First-principles data

r²SCAN+rVV10 gives anatase TiO2 with 1 Si for Ti in 8 formula units ((101) film at +2% biaxial strain, space group Cm, the ideal anatase cell's axes) (remark: this method missed its lab check; r2SCAN+rVV10 missed a lab check of how strain shifts anatase's soft mode) a frequency of the soft mode polarized along a of 295 cm-1, a b-axis soft-mode frequency of 103 cm-1, a soft TO mode frequency for E ∥ c of 236 cm-1, a proportion of the ionic dielectric response along a arising from the soft phonon of 0.31, a soft-mode fraction of the ionic dielectric constant along b of 0.12 and a proportion of the ionic dielectric response along c arising from the soft phonon of 0.11. RPBE//rev-vdW-DF2 gives the reaction Ru(cymene)(tmm)* + O* → Ru(cyclo[C(CH(CH3)2)CHCHC(CH2)CHCH])(tmm)* + OH* on Ru(0001) (cymene: p-cymene, tmm: trimethylenemethane) a transition-state energy relative to the separately adsorbed reactants of 1.47 eV. ωB97X-D3(BJ) gives the ligand redistribution TiBr4(g) + BCl3(g) → TiBr3Cl(g) + BBrCl2(g) a distance between the newly bonded Ti and Cl atoms in the first product of 2.15 Å, a Mayer bond order of the first product's new titanium–chlorine bond of 1.23, a Hirshfeld stockholder charge on the first product's titanium atom of 0.33 e, a new B–Br bond length in the second product of 1.90 Å, a Mayer bond order of the new B-Br bond in the second product of 1.34 and a Hirshfeld charge on B in the second product of 0.14 e. GGA-PBEsol gives the band of the torsion of OH bonded to Si (one mode per cell) at the reacting site before the step O-H* + SiMe3(NMe2) → O-SiMe2(NMe2)* + CH4 on amorphous SiO2 with a surface OH density of 4.1 nm⁻² (cell covering 1.5 square nanometres) (remark: such values missed their lab check in r2SCAN+rVV10; one small patch, and a learned potential made the glass; less sure, as it couples to atoms that were held) a vibrational frequency in the harmonic approximation of 566 cm-1. HSE06 on r²SCAN+rVV10 geometries gives rocksalt-phase Ga0.75Sc0.25N, O on 6.25% of anion sites, compensating cation vacancies on 2.08% of cation sites (fully relaxed Ga35Sc12N45O3 supercell, one special quasi-random structure) (remark: the same calculation in r2SCAN+rVV10 missed its lab check) a relative energy with respect to the wurtzite phase of 491.0 meV per formula unit. transition-state theory on optB88-vdW//r²SCAN+rVV10 gives the reaction HfI4 → HfI3* + I* on bare W(110) (1.13 nm² cell, gas at 10 Pa) (remark: r2SCAN+rVV10 missed its lab check on sticking probabilities; other bonds change too) a log10 of the rate constant of the reverse reaction in s⁻¹ at 250 °C of 10.3. DD-r²SCAN predicts that Na on Al's site in alpha-Al2O3 (space group R-3c) (in its lowest form at each charge) (remark: not checked against measurements) has a (0/-) level relative to the valence band maximum of 2.16 eV, a dε(0/-1)/dP, referenced to the VBM of -1 meV/GPa and a pressure coefficient of the depth of the (0/-1) charge transition level below the conduction band edge of 51 meV/GPa. DD-PBE0 predicts that interstitial H in amorphous In-Zn oxide (In:Zn = 5:1) (remark: a learned potential made the glass; not checked against measurements) has a std. dev. over samples of the (+1/-1) CTL (lowest-energy site per charge state, hydride sites only at charge -1) of 0.07 eV. ωB97X-D3(BJ) gives the complex between the products Al(CH3)2I and HCl of the gas-phase Al(CH3)2Cl + HI protolysis (singlet spin state) a ΔS(298 K, 1 bar) relative to separated reactants of -128.2 J/(mol K) and a Hirshfeld group charge Q of the atoms originating from the first reactant of 0.09 e. transition-state theory on rev-vdW-DF2//r²SCAN+rVV10 gives the reaction N-H* + Si2Cl6 → N-Si(SiCl3)Cl2* + HCl (first ligand exchange; SiCl3 = trichlorosilyl) on β-Si3N4(0001) with 6.0 NH2 and 6.0 NH per nm² (1.50 nm² cell) (remark: r2SCAN+rVV10 missed its lab check on barriers) a log10 of the gas-surface reaction rate in s⁻¹ per free site at a reactant gas pressure of 1 Torr and 100 °C of 0.3, a log10 of the gas-surface reaction rate in s⁻¹ per free site at a reactant gas pressure of 1 Torr and 200 °C of 0.1, a log10 of the gas-surface reaction rate in s⁻¹ per free site at a reactant gas pressure of 1 Torr and 300 °C of -0.1, a log10 of the gas-surface reaction rate in s⁻¹ per free site at a reactant gas pressure of 1 Torr and 400 °C of -0.2, a lg(k/s⁻¹), adsorbed state → TS, at 100 °C of 5.7 and a lg(k/s⁻¹), adsorbed state → TS, at 200 °C of 7.2. r²SCAN gives the Ni adatom on Al-terminated D513 Ni2Al3(0001) (ideal cut, lowest-energy termination) (remark: not checked against measurements; this ideal face wouldn't be stable in equilibrium) an effective formation energy (stoichiometric bulk reference, 300 °C) of 0.78 eV. r²SCAN gives the (Mg_Zn–Al_Ga) defect complex in InGaZnO4 (space group P2/m) (net charge 0, row-wise ordering of Ga and Zn atoms) (remark: such values missed their lab check) an initial-state shift in O 1s core-electron binding energy (ΔCEBE) from its perfect-crystal value, for a single atom 3.3 Å from the defect center of -0.23 eV and an initial-state shift in O 1s core-electron binding energy (ΔCEBE) from its perfect-crystal value, for a single atom 3.5 Å from the defect center of -0.23 eV.